Compound & Case & Functional & Remark & Average length of the stretching bonds [angstrom] \\
\hline
pristine Si(001)(2×1) & band of the antisymmetric Ge-H stretch of GeH2 bonded to Ge and Si (one mode per cell) at the reacting site after the step Ge2H6(g) → Ge2H5* + H* (at neighbouring atoms of two dimers in one row (bare Si and bare Si)), 2.4 nm² cell & DFT (PBEsol) & the product may have lower forms & 1.535 \\
hydroxylated (101) face of α-cristobalite SiO₂ with 4.9 OH nm⁻² present as single silanols & band of the antisymmetric N-C stretch of CH3 bonded to N (mixed with the rock of CH3 bonded to N; bend of OH bonded to Si; the lower in wavenumber of 2 such; one mode per cell) at the reacting site after the step O-H* + HfCp(NMe2)3 → O-Hf(C5H5)(NMe2)2* + HNMe2, 1.6 nm² cell & rev-vdW-DF2 & the product may have lower forms & 1.467 \\